DFT results

Task: estimate the r2SCAN result for Ca2IrZn3Ga4 (space group P-4m2).
Answer: real dielectric function ε<sub>1</sub>(633 nm) -14 and imaginary part of the dielectric function at 633 nm 16

Q: What does r2SCAN give for Sr<sub>2</sub>Au<sub>3</sub>GaGe<sub>4</sub> (space group No. 115)?
A: The real dielectric function ε<sub>1</sub>(633 nm) is 0.07 and the imaginary part of the dielectric function at 633 nm is 15.